| compound | space group | system | method | result |
|---|---|---|---|---|
| HfTi3Pt6 | Amm2 | - | r2SCAN | density 15.31 g/cm³; mean distance to the nearest neighbour 2.668 Å; lattice constant a 4.749 Å; lattice constant b 4.741 Å; lattice constant c 14.38 Å; mean distance from Hf to its 14 nearest neighbours 2.973 Å |
| La₂Rh₄AlGe₃ | P4̄m2, No. 115 | neutral Rh-on-Ge antisite (5-fold site), vs. pure elements, 30 atoms/cell | r2SCAN | formation energy 1.78 eV |